crystal & space group & case & method & remark & result \\
\hline
Cs2Tl2I3Cl3 & No. 160 & +0.5% (0001) biaxial strain & GLLB-SC & - & calculated band gap 1.10 eV \\
Ba3WO6 & R-3 & +1.6% biaxial strain in the (0001) plane & r2SCAN & - & average volume per atom 18.7 Å3/atom \\
paraelectric LiNbO3 & No. 167 & at 4.5 gigapascals & PBEsol & doubtful & hole conductivity effective mass (directional harmonic mean) 1.694 mₑ \\
W4S7Te & No. 156 & +1.5% [11-20] uniaxial strain & PBE+D3(BJ) & - & strain energy per atom 2.719 meV per atom; uniaxial tensile stress (negative in compression) 3.233 GPa \\
Ga2AlPAs2 & No. 5 & +1.5% (001) biaxial strain & PBEsol & - & hole conductivity effective mass (directional harmonic mean) 0.156 mₑ; strain energy per atom 3.410 meV per atom; half-trace of the in-plane stress tensor (compression negative) 1.703 GPa \\
W3MoS7Se & P3m1 & - & LDA & - & calculated band gap 0.73 eV \\
Cu6NBr3 & Fm-3m & - & PBE+D4 & - & average electron effective mass 0.29 mₑ \\
TiNb5W2C4 & No. 6 & +0.8% [001] uniaxial strain & PBE & - & electronic density of states near the Fermi level (within about 0.4 eV) 0.431 states/eV per atom \\